| Crystal | Space group | Method | Result |
|---|---|---|---|
| tetragonal Sc₃MgPd₄ | I4/mmm, no. 139 | r2SCAN meta-GGA | mean Bader basin volume (Sc) 10.7 Å³; mean Bader basin volume (Mg) 5.9 Å³; mean Bader basin volume (Pd) 25.3 Å³ |
| monoclinic W(BO₃)₂ | C2/m, no. 12 | r²SCAN+rVV10 | mean Bader basin volume (W) 8.4 Å³; mean Bader basin volume (B) 1.6 Å³; mean Bader basin volume (O) 15.5 Å³ |
| tetragonal Al₂PuAmO₆ | I4̄2m, no. 121 | r²SCAN+U | mean Bader basin volume (Al) 3.0 Å³; mean Bader basin volume (Pu) 16.3 Å³; mean Bader basin volume (Am) 16.1 Å³; mean Bader basin volume (O) 11.2 Å³ |
| orthorhombic PdCuAu₅ | Cmmm, no. 65 | r2SCAN meta-GGA | mean Bader basin volume (Pd) 16.2 Å³; mean Bader basin volume (Cu) 12.5 Å³; mean Bader basin volume (Au) 19.1 Å³ |
| orthorhombic Ba₂Gd(CO₃)₂F₃ | Pbcn, no. 60 | r2SCAN meta-GGA | mean Bader basin volume (Ba) 23.7 Å³; mean Bader basin volume (Gd) 13.6 Å³; mean Bader basin volume (C) 3.1 Å³; mean Bader basin volume (O) 14.2 Å³; mean Bader basin volume (F) 14.8 Å³ |
| triclinic BaCu₃V₂O₈(OH)₂ | P1̄, no. 2 | r²SCAN+U | mean Bader basin volume (Ba) 25.0 Å³; mean Bader basin volume (Cu) 8.9 Å³; mean Bader basin volume (V) 7.5 Å³; mean Bader basin volume (O) 14.1 Å³; mean Bader basin volume (H) 1.3 Å³ |
| monoclinic CsCdInI₄ | P2₁/m, no. 11 | r²SCAN+rVV10 | mean Bader basin volume (Cs) 42.0 Å³; mean Bader basin volume (Cd) 21.4 Å³; mean Bader basin volume (In) 33.6 Å³; mean Bader basin volume (I) 51.5 Å³ |
| monoclinic K₃CeY₂Se₆ | C2/m, no. 12 | r²SCAN+rVV10 | mean Bader basin volume (K) 21.4 Å³; mean Bader basin volume (Ce) 21.2 Å³; mean Bader basin volume (Y) 15.4 Å³; mean Bader basin volume (Se) 39.5 Å³ |
| trigonal BaSrZnF₆ | P3̄1c, no. 163 | r2SCAN meta-GGA | mean Bader basin volume (Ba) 26.8 Å³; mean Bader basin volume (Sr) 17.4 Å³; mean Bader basin volume (Zn) 8.7 Å³; mean Bader basin volume (F) 17.6 Å³ |
| rhombohedral In₂GaVO₆ | R3, no. 146 | r²SCAN+U | mean Bader basin volume (In) 11.8 Å³; mean Bader basin volume (Ga) 7.2 Å³; mean Bader basin volume (V) 8.0 Å³; mean Bader basin volume (O) 12.1 Å³ |
| monoclinic Rh₂Pt₈Zn | C2/m, no. 12 | r2SCAN meta-GGA | mean Bader basin volume (Rh) 13.5 Å³; mean Bader basin volume (Pt) 15.8 Å³; mean Bader basin volume (Zn) 9.6 Å³ |
| Rb4Ce3BiTe8 | R-3m | r²SCAN+rVV10 | mean Bader basin volume (Rb) 30.2 Å³; mean Bader basin volume (Ce) 23.1 Å³; mean Bader basin volume (Bi) 27.1 Å³; mean Bader basin volume (Te) 51.7 Å³ |